CmAs (Fm3̄m, no. 225), (001) surface plane, 8.7 Å film by HSE06 hybrid DFT → work function φ 3.77 eV
La2Zn3Al6 (P31m), Zr substituting for La, 1 in 6 by rev-vdW-DF2 → mean density of states in a window of roughly ±0.4 eV centred on EF 0.274 states/eV per atom
CaIrP (I4₁md, no. 109), (110) surface plane, 11.7 Å film by vdW-DF-C09 → mean density of states in a window of roughly ±0.2 eV centred on EF 0.353 states/eV per atom
CuCd₂GaTe₄ (I4̄2m, no. 121), neutral cadmium vacancy defect, 32-atom cell, from the pure elements by GGA-PBEsol → energy of formation 1.70 eV
Rh₄Co (R3̄m, no. 166), (112̄0) surface plane, 4.0 Å film by GGA-PBEsol → specific surface energy 2.76 J m⁻²
SrCaZn₂Cl₈ (I4̄, no. 82) by SevenNet-0 (machine-learned potential) → G_VRH 12.05 GPa, Hill-averaged Young's modulus 32.23 GPa, max. Γ phonon freq. (computed cell) 275.5 cm-1, energy of mixing ΔE_mix (reference states: SrZnCl₄ and CaZnCl₄, both in space group I41/a) 2.239 meV per atom, polycrystalline Poisson's ratio ν (Hill average) 0.337, longitudinal acoustic velocity (polycrystalline average) 4.076 km s⁻¹
AuAg₄Sn (Amm2, no. 38) by AM05 → mean density of states in a window of roughly ±0.2 eV centred on EF 0.250 states/eV per atom
W₂Al₃Ge (Amm2, no. 38) by r2SCAN meta-GGA → mean density of states in a window of roughly ±0.4 eV centred on EF 0.614 states/eV per atom
Ba₂TiSnS₆ (P4mm, no. 99) by SCAN (remark: doubtful: the gap is so narrow that the bands may be crossed or inverted) → theoretical E_gap 0.03 eV
4H-SnS₂, tellurium-on-sulfur substitution (site 2 of 2), 1 in 16 by PET-MAD-S 1.6+D3(BJ) (machine-learned potential) → energy of substitution 1.00 eV
Cu₂InSb (Pmc2₁, no. 26) by r2SCAN meta-GGA (remark: doubtful: it relaxed to a cell whose proportions differ from the given one's by over 8%) → aggregate shear-wave velocity VS 1.396 km s⁻¹, Debye temperature from elastic wave velocities 175.5 K
Hf₄S₃Se₃Te₂ (P1, no. 1), neutral sulfur vacancy defect (site 3 of 3), 24-atom cell, from the pure elements by r2SCAN+D3(BJ) → energy of formation 4.83 eV
W₃MoGeSi₇ (Imm2, no. 44), neutral tungsten vacancy defect (next to 2 Ge and 8 Si), 36-atom cell by WC → mean density of states in a window of roughly ±0.4 eV centred on EF 0.137 states/eV per atom
SrCaO₄ (C2/m, no. 12), (010) surface plane, 9.5 Å film by r2SCAN meta-GGA → theoretical E_gap 2.74 eV
Ir₃PtGa₄ (P4/mmm, no. 123), zinc-on-gallium substitution (14-fold site), 1 in 16 by GGA-PBEsol → energy of substitution 0.26 eV
KTlCu₂Cl₄ (I222, no. 23) by HSE06 hybrid DFT → theoretical E_gap 4.03 eV